Calculated properties

At the r²SCAN+rVV10 level, a slab model of the orthorhombic Pca21 HfO$_{2}$ (001) surface (free-standing, 6 cation layers) (polar axis along c, uptake of 2 HF per face per 26 Å² cell, face polarity as cut) (remark: not checked against measurements; the film left that phase as it relaxed, and what it became depends on the search; sensitive to the arrangement of H) shows a vacuum level on the side the polarization points toward minus that on the opposite side of 0.35 eV.
According to DFT (r2SCAN), oxygen vacancy in amorphous indium–gallium–zinc oxide (In:Ga:Zn atomic ratio 2:1:3) (Δμ = 0 relative to ½O$_{2}$, E$_{F}$ = CBM, sample 1 with 162 atoms) (remark: a learned potential made the glass; not checked against measurements) has a formation energy at the most stable site in charge state +2 of 1.02 eV.